First-principles data

hydroxylated m-HfO2(-111) slab with 2.3 singly coordinated and 2.3 bridge-bonded OH groups per nm² of surface, Hf atom (bonded to 4 N, and to O of the surface) of intact adsorbed Hf(NEt2)4, adsorbed at an areal density of 0.57/nm² by r2SCAN ΔSCF on r2SCAN+rVV10 geometries (remark: not checked against measurements; at best metastable, as a reacted form is lower; less sure for a transition metal in a compound) => core-level Hf 4f7/2 binding-energy shift (relative to Hf bonded to 4 N in gaseous Hf(NEt2)4) -0.15 eV, initial-state part of the Hf 4f7/2 shift (relative to Hf bonded to 4 N in gaseous Hf(NEt2)4) 0.67 eV, final-state (screening) part of the Hf 4f7/2 shift (relative to Hf bonded to 4 N in gaseous Hf(NEt2)4) -0.82 eV